Computed values

r2SCAN with HSE06 band edges gives Rh on Ge's site in α-quartz GeO2 (P3121) (with the pure elements as reservoirs) (remark: not checked against measurements) a defect formation energy E^f for a mid-gap Fermi level of 5.75 eV and a favored charge state for the Fermi level at the gap center of 0.00 e. r2SCAN with HSE06 band edges predicts that interstitial Si in c-boron nitride (in the growth that favours it most, with chemical potentials relative to the elements of 0 eV for Si) (remark: a lower state may be missing; the guest may have taken a host atom's site; not checked against measurements) has a defect formation energy E^f for a mid-gap Fermi level of 13.05 eV. rev-vdW-DF2 with HSE06 band edges predicts that a vanadium-for-Al substitution in CuAu-ordered Ga0.5Al0.5As (an ordered alloy, with the pure elements as reservoirs) (remark: not checked against measurements) has a defect formation energy E^f for a mid-gap Fermi level of 1.65 eV and a favored charge state for the Fermi level at the gap center of 0.00 e. r2SCAN with HSE06 band edges predicts that a Mo-for-Al substitution in tetragonal ordered In0.5Al0.5P (P-4m2, No. 115) (in the growth that favours it most, with chemical potentials relative to the elements of -1.16 eV for Mo and -1.24 eV for Al) (remark: not checked against measurements) has a defect formation energy E^f for a mid-gap Fermi level of 2.69 eV. hybrid DFT (HSE06) gives an Ir-for-Al substitution in cubic ordered AlSb0.125As0.875 (F-43m, No. 216) (an ordered alloy, on the 16e site with 3 As + 1 Sb neighbours at a mean 2.49 Å, with the pure elements as reservoirs) (remark: a hybrid suits this metal reservoir poorly; not checked against measurements) a defect formation energy E^f for a mid-gap Fermi level of 2.54 eV, a favored charge state for the Fermi level at the gap center of 0.00 e, an E_f(q = +2, E_F = E_VBM) of 1.79 eV, an E_f(q = +1, E_F = E_VBM) of 1.92 eV, an E_f(q = 0, E_F = E_VBM) of 2.54 eV and an E_f(q = -1, E_F = E_VBM) of 3.81 eV. rev-vdW-DF2 with HSE06 band edges gives a Gd-for-Pb substitution in orthorhombic perovskite PZO (Pbam, No. 55) (on the 4h site with 8 O neighbours at a mean 2.73 Å, with the pure elements as reservoirs) (remark: the guest's 4f shell is frozen; not checked against measurements) a defect formation energy E^f for a mid-gap Fermi level of -5.37 eV and a favored charge state for the Fermi level at the gap center of 1 e. hybrid DFT (HSE06) predicts that a Sc-for-Mg substitution in cubic ordered Mg0.125Zn0.875Se (F-43m, No. 216) (an ordered alloy, with the pure elements as reservoirs) (remark: a hybrid suits this metal reservoir poorly; not checked against measurements) has a defect formation energy E^f for a mid-gap Fermi level of -0.79 eV, a favored charge state for the Fermi level at the gap center of 1 e and an E_f(q = +1, E_F = E_VBM) of -2.03 eV. hybrid DFT (HSE06) gives interstitial Au in wurtzite cadmium sulphide (with the pure elements as reservoirs) (remark: a lower state may be missing; not checked against measurements) a defect formation energy E^f for a mid-gap Fermi level of 1.17 eV, a favored charge state for the Fermi level at the gap center of 1 e and an E_f(q = +1, E_F = E_VBM) of 0.06 eV. rev-vdW-DF2 with HSE06 band edges predicts that a Be-for-Al substitution in tetragonal ordered AlSb0.5As0.5 (P-4m2, No. 115) (an ordered alloy, with the pure elements as reservoirs) (remark: not checked against measurements) has a defect formation energy E^f for a mid-gap Fermi level of 0.70 eV and a favored charge state for the Fermi level at the gap center of -1 e. hybrid DFT (HSE06) gives an I-for-Sb substitution in cubic ordered AlSb0.75As0.25 (P-43m, No. 215) (an ordered alloy, with the pure elements as reservoirs) (remark: not checked against measurements) a defect formation energy E^f for a mid-gap Fermi level of 1.35 eV, a favored charge state for the Fermi level at the gap center of 2 e, an E_f(q = +2, E_F = E_VBM) of -0.08 eV, an E_f(q = +1, E_F = E_VBM) of 1.09 eV and an E_f(q = 0, E_F = E_VBM) of 2.28 eV. rev-vdW-DF2 with HSE06 band edges predicts that Be on Al's site in Al7BN8 (Cm) (an ordered alloy, on the 4b site with 4 N neighbours at a mean 1.90 Å, with the pure elements as reservoirs) (remark: not checked against measurements) has a defect formation energy E^f for a mid-gap Fermi level of 1.39 eV and a favored charge state for the Fermi level at the gap center of -1 e. rev-vdW-DF2 with HSE06 band edges gives interstitial K in rhombohedral yttrium oxyfluoride (R-3m, No. 166) (with the pure elements as reservoirs) (remark: a lower state may be missing; not converged with the cell's size; not checked against measurements) a defect formation energy E^f for a mid-gap Fermi level of 2.29 eV and a favored charge state for the Fermi level at the gap center of 1 e. hybrid DFT (HSE06) gives N on S's site in galena (PbS) (Fm-3m) (with the pure elements as reservoirs) (remark: not checked against measurements) a defect formation energy E^f for a mid-gap Fermi level of 3.41 eV, a favored charge state for the Fermi level at the gap center of -1 e and an E_f(q = -1, E_F = E_VBM) of 3.82 eV. r2SCAN with HSE06 band edges gives interstitial Au in zinc-blende boron phosphide (with the pure elements as reservoirs) (remark: a lower state may be missing; not checked against measurements) a defect formation energy E^f for a mid-gap Fermi level of 8.83 eV and a favored charge state for the Fermi level at the gap center of 1 e. hybrid DFT (HSE06) gives a Fe-for-Li substitution in ferroelectric lithium tantalate (with the pure elements as reservoirs) (remark: a hybrid suits this metal reservoir poorly; not checked against measurements) a defect formation energy E^f for a mid-gap Fermi level of 0.47 eV, a favored charge state for the Fermi level at the gap center of 2 e, an E_f(q = +4, E_F = E_VBM) of -6.59 eV, an E_f(q = +2, E_F = E_VBM) of -4.95 eV, an E_f(q = +1, E_F = E_VBM) of -1.84 eV and an E_f(q = 0, E_F = E_VBM) of 3.25 eV. hybrid DFT (HSE06) predicts that a Sr-for-Zn substitution in cubic ordered Mg0.25Zn0.75Se (P-43m, No. 215) (an ordered alloy, with the pure elements as reservoirs) (remark: not checked against measurements) has a defect formation energy E^f for a mid-gap Fermi level of -1.21 eV, a favored charge state for the Fermi level at the gap center of 0.00 e and an E_f(q = 0, E_F = E_VBM) of -1.21 eV. r2SCAN with HSE06 band edges gives a Pd-for-Al substitution in monoclinic yttrium aluminum nitride (YAl3N4) (Cm, No. 8) (an ordered alloy, on the 2a site with 4 N neighbours at a mean 1.95 Å, with the pure elements as reservoirs) (remark: not checked against measurements) a defect formation energy E^f for a mid-gap Fermi level of 5.92 eV and a favored charge state for the Fermi level at the gap center of 0.00 e. hybrid DFT (HSE06) gives a Mg-for-In substitution in cubic ordered In0.25Al0.75As (P-43m, No. 215) (an ordered alloy, with the pure elements as reservoirs) (remark: not checked against measurements) a defect formation energy E^f for a mid-gap Fermi level of -0.29 eV, a favored charge state for the Fermi level at the gap center of -1 e and an E_f(q = -1, E_F = E_VBM) of 0.78 eV. hybrid DFT (HSE06) predicts that a Ti-for-Cd substitution in zinc-blende cadmium telluride (F-43m, No. 216) (with the pure elements as reservoirs) (remark: a hybrid suits this metal reservoir poorly; not checked against measurements) has a defect formation energy E^f for a mid-gap Fermi level of -0.16 eV, a favored charge state for the Fermi level at the gap center of 0.00 e, an E_f(q = +1, E_F = E_VBM) of -0.87 eV and an E_f(q = 0, E_F = E_VBM) of -0.16 eV. hybrid DFT (HSE06) gives Er on Nb's site in B-Nb2O5 (C2/c) (with the pure elements as reservoirs) (remark: a hybrid suits this metal reservoir poorly; the guest's 4f shell is frozen; not checked against measurements) a defect formation energy E^f for a mid-gap Fermi level of 1.07 eV, a favored charge state for the Fermi level at the gap center of -2 e, an E_f(q = 0, E_F = E_VBM) of 2.06 eV and an E_f(q = -2, E_F = E_VBM) of 5.15 eV. rev-vdW-DF2 with HSE06 band edges predicts that a Se-for-O substitution in ordered Hf0.5Zr0.5O2 (Cmmm, No. 65) (on the 4j site with 2 Hf + 1 Zr neighbours at a mean 2.10 Å, with the pure elements as reservoirs) (remark: not checked against measurements) has a defect formation energy E^f for a mid-gap Fermi level of 5.98 eV and a favored charge state for the Fermi level at the gap center of 0.00 e. hybrid DFT (HSE06) gives a Ti-for-La substitution in rhombohedral LAO (R-3c, No. 167) (with the pure elements as reservoirs) (remark: a hybrid suits this metal reservoir poorly; not checked against measurements) a defect formation energy E^f for a mid-gap Fermi level of 3.54 eV, a favored charge state for the Fermi level at the gap center of 0.00 e, an E_f(q = +1, E_F = E_VBM) of 1.06 eV, an E_f(q = 0, E_F = E_VBM) of 3.54 eV and an E_f(q = -1, E_F = E_VBM) of 7.52 eV. rev-vdW-DF2 with HSE06 band edges predicts that interstitial Au in rhombohedral aluminium fluoride (with the pure elements as reservoirs) (remark: a lower state may be missing; not checked against measurements) has a defect formation energy E^f for a mid-gap Fermi level of 5.11 eV and a favored charge state for the Fermi level at the gap center of 1 e. r2SCAN with HSE06 band edges gives K on Al's site in YAG (Y3Al5O12) (Ia-3d) (on the 16a site with 6 O neighbours at a mean 1.92 Å, with the pure elements as reservoirs) (remark: a lower state may be missing; not converged with the cell's size; not checked against measurements) a defect formation energy E^f for a mid-gap Fermi level of 8.44 eV and a favored charge state for the Fermi level at the gap center of -2 e.